Formula & Space group & Theory & Remark & E$_{form}$ [eV/atom] \\
\hline
Ti2PtAuIn2 & P-6m2 & HSE06 & - & -0.48 \\
HfInSeS & R3m & MACE-MPA-0 (machine-learned potential) & - & -1.04 \\
Ba$_{2}$CaTaSe$_{6}$ & C2/m & LDA & doubtful: it includes the strain energy of another functional's geometry & -1.38 \\
Hg$_{4}$MgSe$_{4}$Te & Imm2 & PBEsol & - & -0.35 \\
PtPd3 & I4/mmm & MS0 & - & -0.02 \\
BiSb3Se4Te2 & Cm & LDA & - & -0.22 \\
Sr$_{2}$AuGe & Amm2 & HSE06 & doubtful: it includes the strain energy of another functional's geometry & -0.60 \\
Zr$_{3}$ScCd$_{4}$ & I4mm & r²SCAN & - & -0.17 \\
SnCd$_{4}$Se$_{5}$ & I-4 & r²SCAN & - & -0.62 \\
Cu$_{3}$Ag & Cmmm & PET-OMat-S (machine-learned potential) & - & 0.10 \\
PbCd3Se2Te2 & Cm & PBEsol & - & -0.38 \\
SrZnP & C2/m & r²SCAN & - & -0.89 \\
Cs$_{6}$Au$_{4}$BrCl & I4/mmm & PET-MAD-S 1.6 (machine-learned potential) & - & -0.96 \\
W$_{2}$GeSi$_{3}$ & P4/nmm & HSE06 & doubtful: it includes the strain energy of another functional's geometry & -0.25 \\
Ti2RuMoC4 & P2/m & HSE06 & doubtful: it includes the strain energy of another functional's geometry & -0.33 \\
Sc$_{2}$Rh$_{3}$In$_{2}$ & R-3m & r²SCAN & - & -0.83 \\
KCaI$_{2}$Br & Cmcm & PBEsol & - & -1.87 \\
SnPbGe$_{2}$Si$_{8}$ & P1 & LDA & doubtful: it includes the strain energy of another functional's geometry & 0.11 \\
AlGaSe$_{2}$ & Cm & SG4 & doubtful: it includes the strain energy of another functional's geometry & -0.58 \\
LaAg$_{3}$AuIn & R3m & r²SCAN & - & -0.37 \\
Sb$_{2}$TlO$_{4}$F & C2/m & r²SCAN & - & -1.27 \\
MoPtGe & P2$_{1}$/m & r²SCAN & - & -0.18 \\
strontium superoxide & P2/m & TM & - & -1.06 \\
SrAuZnSi2 & I-4m2 & WC & - & -0.48 \\